Simulation summary

AlAs₃GaIn, thin film exposing the (112̄0) face, ≈8-Å-thick layer with the outermost As substituted by N, indices in the ordered crystal's lattice basis / DFT (LDA) / calculated minimum direct band gap: 0.869 eV
Ge4H, sheet / DFT (PBEsol) / calculated band gap E_g: 0.3 eV
trirutile lithium hexafluorotitanate(001) slab, 13.4 Å thin film / DFT (LDA) / E_surf: 0.5 J/m2
MoO3-II (P21/m), sheet, 3 layers / DFT (LDA) / IP: 8.6 eV [measured: MoO3 (Pnma): ionisation energy 9.5 eV]
ordered Hf₀.₅Ti₀.₅GeO₄ (I4̄, No. 82) / DFT (PBE) / calculated band gap E_g: 2.6 eV
cubic strontium chloride(110) slab, 12.2 Å thin film / HSE06@PBE / IP: 7.1 eV
SnPtSe4 (P-3m1), Al substituting for Sn, 1 in 4 / rev-vdW-DF2 / density of electronic states g(E) within roughly 0.4 eV on either side of the Fermi level: 0.207 states/eV per atom
CCr₂NNb₂(110) slab (P4mm, No. 99), 6.4 Å thin film / DFT (PBEsol) (remark: doubtful) / density of electronic states g(E) within roughly 0.2 eV on either side of the Fermi level: 0.631 states/eV per atom